Calculated properties

At the r²SCAN with HSE06 band edges level, the VSi2/Ge(001) metal-semiconductor junction shows a Schottky barrier height for electrons of 0.57 eV and a Schottky barrier height for holes of 0.09 eV. At the r²SCAN with HSE06 band edges level, the Nb6C5/GaAs(001) metal-semiconductor junction (remark: this method failed its lab check) shows a Schottky barrier height for electrons of 0.37 eV and a Schottky barrier height for holes of 0.86 eV. At the r²SCAN+rVV10 with HSE06 band edges level, LiPd(10-10) [P-6m2]/Ga2O3(100) [C2/m] (remark: this method failed a lab check: a barrier's change between two metals on one substrate) shows a Schottky barrier height for electrons of 0.45 eV and a Schottky barrier height for holes of 3.72 eV. According to r²SCAN with HSE06 band edges, the CoAl/3C-SiC(001) metal-semiconductor junction (remark: this method failed its lab check) has a Schottky barrier height for electrons of 0.30 eV and a Schottky barrier height for holes of 1.92 eV. At the r²SCAN+rVV10 with HSE06 band edges level, In(101) on PbWO4(001) (scheelite structure) shows a Schottky barrier height for electrons of 0.91 eV. According to r²SCAN+rVV10 with HSE06 band edges, Mo5Ge3(101) [I4/mcm]/B4C(010) [Cm] (remark: this method failed a lab check: a barrier's change between two metals on one substrate) has a Schottky barrier height for electrons of 2.16 eV and a Schottky barrier height for holes of 1.63 eV. According to hybrid DFT (HSE06), La_Ti at the C49-TiSi2(010)/Si0.5Ge0.5(001) interface (at a coverage of 1.62 × 10¹⁴ atoms cm⁻²) (remark: a lone dopant may differ; an idealized interface; the same calculation in r2SCAN failed its lab check) has an electron Schottky barrier height of 0.47 eV and a hole Schottky barrier height of 0.46 eV. At the r²SCAN+rVV10 with HSE06 band edges level, a film of Ni(111) on K2NiF4-structured Sr2TiO4(001) shows a Schottky barrier height for electrons of 0.86 eV. At the r²SCAN+rVV10 with HSE06 band edges level, a film of Pd(001) on rock salt-structured MgO(001) shows a Schottky barrier height for electrons of 3.96 eV. When K on Si is measured, the Schottky barrier for electrons is 0.73 eV ((111) face, 80 K, n-type Si, polycrystalline metal, UHV cleaved, C-V). According to r²SCAN with HSE06 band edges, the K/Si(111) metal-semiconductor junction has a Schottky barrier height for electrons of 0.85 eV and a Schottky barrier height for holes of 0.26 eV. According to r²SCAN+rVV10 with HSE06 band edges, Fd-3m LiGa(111) on P-3m1 BaMg2Bi2(0001) (remark: this method failed a lab check: a barrier's change between two metals on one substrate) has a Schottky barrier height for electrons of 0.24 eV. According to r²SCAN+rVV10 with HSE06 band edges, YGe(010) [Cmcm]/CuAlO2(01-12) [R-3m] (remark: this method failed a lab check: a barrier's change between two metals on one substrate) has a Schottky barrier height for electrons of 1.11 eV and a Schottky barrier height for holes of 2.39 eV. According to r²SCAN with HSE06 band edges, the ReO3/InP(001) metal-semiconductor junction (remark: this method failed its lab check) has a Schottky barrier height for electrons of 0.64 eV and a Schottky barrier height for holes of 0.69 eV. At the r²SCAN with HSE06 band edges level, the La2Sb/Si(001) metal-semiconductor junction (remark: this method failed its lab check) shows a Schottky barrier height for electrons of 0.20 eV and a Schottky barrier height for holes of 0.92 eV. At the r²SCAN with HSE06 band edges level, the V3Si/InGaP2(110) metal-semiconductor junction (remark: this method failed a lab check: a barrier's change between two contacts on one III–V crystal; this method failed a lab check: a barrier's change between two nitrides or other such compounds on Si or Ge) shows a Schottky barrier height for electrons of 0.88 eV and a Schottky barrier height for holes of 0.86 eV. At the r²SCAN+rVV10 with HSE06 band edges level, V5Si3(110) [I4/mcm]/SiC(100) [F-43m] (remark: this method failed a lab check: a barrier's change between two metals on one substrate) shows a Schottky barrier height for electrons of 0.50 eV and a Schottky barrier height for holes of 1.73 eV. At the r²SCAN+rVV10 with HSE06 band edges level, ZrN(100) [Fm-3m]/SnS2(0001) [P-3m1] (remark: this method failed a lab check: a barrier's change between two metals on one substrate) shows a Schottky barrier height for electrons of 0.28 eV and a Schottky barrier height for holes of 2.00 eV. According to r²SCAN with hybrid band edges, the interface between amorphous Y0.7Hf0.3ON0.43 and 4H-SiC (remark: a learned potential made the glass; this method failed a lab check: barrier for electrons) has a conduction band offset (CBO, the insulator relative to the semiconductor) of -0.323 eV. According to r²SCAN+rVV10 with HSE06 band edges, ErAs(100) [Fm-3m]/MoS2(0001) [R3m] (remark: this method failed a lab check: a barrier's change between two metals on one substrate; 4f levels left out) has a Schottky barrier height for electrons of 0.30 eV and a Schottky barrier height for holes of 1.11 eV. At the r²SCAN with HSE06 band edges level, the Sc3CoC4/4H-SiC(0001) metal-semiconductor junction (remark: this method failed its lab check) shows a Schottky barrier height for electrons of 1.28 eV and a Schottky barrier height for holes of 1.86 eV. At the r²SCAN+rVV10 with HSE06 band edges level, Pm-3m ScPt(110) on P-4m2 AlInP2(112) [zincblende (110)] (remark: this method failed a lab check: a barrier's change between two metals on one substrate) shows a Schottky barrier height for electrons of 0.67 eV and a Schottky barrier height for holes of 1.51 eV. At the r²SCAN+rVV10 with HSE06 band edges level, the single-layer WSSe (Se side down)/Zn(0001) interface (remark: this method failed a lab check: a barrier's change between two contacts, against spectra) shows a Schottky barrier height for electrons of 0.812 eV and a Schottky barrier height for holes of 1.118 eV. At the r²SCAN with HSE06 band edges level, the Fe3N/β-Ga2O3(100) metal-semiconductor junction (remark: this method failed its lab check) shows a Schottky barrier height for electrons of 0.27 eV and a Schottky barrier height for holes of 3.92 eV. At the r²SCAN with hybrid band edges level, amorphous B0.9Y0.1O1.5 on InSb (remark: a learned potential made the glass; this method failed its lab check) shows a conduction band offset (CBO, the insulator relative to the semiconductor) of 4.911 eV and a valence band offset (VBO, barrier for holes) of 4.281 eV. According to r²SCAN+rVV10 with HSE06 band edges, FeNi(001) [P4/mmm]/BaTiO3(100) [P4mm] (remark: this method failed a lab check: a barrier's change between two metals on one substrate) has a Schottky barrier height for electrons of 0.30 eV and a Schottky barrier height for holes of 2.98 eV. According to r²SCAN with HSE06 band edges, NiSi2 on Si(001), with segregated Ir (remark: this method failed its lab check) has a Schottky barrier height for electrons of 0.36 eV and a Schottky barrier height for holes of 0.76 eV. At the r²SCAN+rVV10 with HSE06 band edges level, Au(111) on MgTiO3(10−14) (ilmenite structure) shows a Schottky barrier height for electrons of 1.81 eV. At the r²SCAN with HSE06 band edges level, the IrSi/β-Ga2O3(100) metal-semiconductor junction (remark: this method failed its lab check) shows a Schottky barrier height for electrons of 0.53 eV and a Schottky barrier height for holes of 3.65 eV. According to r²SCAN+rVV10 with HSE06 band edges, Fe2B(001) [I4/mcm]/TeO3(01-12) [R-3c] (remark: this method failed a lab check: a barrier's change between two metals on one substrate) has a Schottky barrier height for electrons of -0.18 eV and a Schottky barrier height for holes of 3.33 eV. According to r²SCAN with HSE06 band edges, Ti5Si3 on Si(001), with segregated In (remark: this method failed its lab check) has a Schottky barrier height for electrons of 0.40 eV and a Schottky barrier height for holes of 0.72 eV. According to r²SCAN with HSE06 band edges, the PtSb/Si(111) metal-semiconductor junction (remark: this method failed its lab check) has a Schottky barrier height for electrons of 0.72 eV and a Schottky barrier height for holes of 0.40 eV. At the r²SCAN+rVV10 with HSE06 band edges level, Pm-3m YZn(100) on F-43m CdTe(110) (remark: this method failed a lab check: a barrier's change between two metals on one substrate) shows a Schottky barrier height for electrons of 0.19 eV and a Schottky barrier height for holes of 1.10 eV.